non-crystalline In–Ga–Zn oxide with [In]:[Ga]:[Zn] = 3:2:1, O atom (bonded to 3 In and 1 Zn; 3.44 Å from the defect) at an O vacancy with one H 2.8 Å away (charge -1; as H on metal; the missing O was bonded to 4 In; the metals nearest to the vacant site are In at 1.7 Å, In at 2.0 Å, In at 2.2 Å, In at 2.4 Å and Ga at 3.4 Å)
functional: r2SCAN
remark: such values missed their lab check; a learned potential made the glass; it may ionize in a larger cell; metals trap two of the electrons, and in HSE06 such forms are almost never as stable as charge +1
quadrupole coupling C_Q of ¹⁷O: 2.38 MHz
field-gradient asymmetry η: 0.34

amorphous oxide of In and Ga in the atomic ratio 3:1, O atom (bonded to 3 In; 2.62 Å from the defect) at an O vacancy holding one H (charge +1; as H on metal; the missing O was bonded to 4 In; nearest metals In at 2.2 Å, In at 2.3 Å, In at 2.3 Å, In at 2.4 Å and In at 3.6 Å)
functional: HSE06 on r2SCAN geometries
remark: such values missed their lab check; a learned potential made the glass
quadrupole coupling C_Q of ¹⁷O: 5.47 MHz

amorphous oxide of In and Ga in the atomic ratio 2:1, O atom (bonded to 2 In and 1 Ga; 2.99 Å from the defect) at an O vacancy holding one H (charge +1; as H on metal; the missing O was bonded to 2 In and 1 Ga; nearest metals In at 1.9 Å, Ga at 2.0 Å, In at 2.5 Å, In at 3.4 Å and In at 3.4 Å)
functional: r2SCAN
remark: such values missed their lab check; a learned potential made the glass
quadrupole coupling C_Q of ¹⁷O: 4.24 MHz
field-gradient asymmetry η: 0.61

amorphous oxide of In and Zn in the atomic ratio 1:2, O atom (bonded to 1 In and 3 Zn; 2.91 Å from the defect) at an O vacancy holding one H (charge +1; as H on metal; the missing O was bonded to 3 In and 2 Zn; nearest metals Zn at 1.9 Å, In at 2.1 Å, In at 2.5 Å, In at 2.7 Å and Zn at 2.7 Å)
functional: LAK on r2SCAN geometries
remark: such values missed their lab check; a learned potential made the glass
quadrupole coupling C_Q of ¹⁷O: -1.36 MHz